Computed values

HfTi$_5$W$_2$Zn$_4$ in I4/mmm; HSEsol; DOS within ~0.4 eV of E$_F$ 0.602 states/eV per atom
Pb$_4$S$_3$Te in C2/m; r2SCAN+rVV10+SOC; average volume per atom 27.8 Å^3/atom
La$_6$Sb$_3$Se$_2$S in C2/m; MACE-MPA-0 (machine-learned potential); enthalpy of formation -1.64 eV per atom
CaPt3Ga4 in P4/mmm; PET-OMAD-S (machine-learned potential); enthalpy of formation -0.70 eV per atom
BSi$_2$As in I$\bar{4}$2d, (001) in-plane biaxial strain of -0.75%; r2SCAN+D3(BJ); average volume per atom 15.9 Å^3/atom
Hf$_2$N$_2$O in I4/mmm; PBEsol on HSE06 bands + spin-orbit coupling; mean mobility of electrons over crystal directions at 300 K 182.3 cm² V⁻¹ s⁻¹; in-plane (basal) electron mobility at 300 K 272.3 cm² V⁻¹ s⁻¹; μ$_n$ (∥ c, T = 300 K) 2.460 cm² V⁻¹ s⁻¹; isotropically averaged hole mobility (T = 300 K) 75.06 cm² V⁻¹ s⁻¹; basal-plane hole mobility at 300 K 112.4 cm² V⁻¹ s⁻¹; hole mobility along the c axis at 300 K 0.391 cm² V⁻¹ s⁻¹
LuMgPO in R$\bar{3}$m; DFT (r2SCAN); total (electronic + ionic) dielectric constant 15.5
CaAuSi3 in I4mm; PET-MAD-S 1.6 (machine-learned potential); G$_{Hill}$ 30.91 GPa; Young's modulus E in the Hill approximation 83.23 GPa; elastic constant C$_{11}$ 117.3 GPa; elastic constant C$_{12}$ 79.43 GPa; elastic constant C$_{13}$ 65.28 GPa; elastic constant C$_{33}$ 159.5 GPa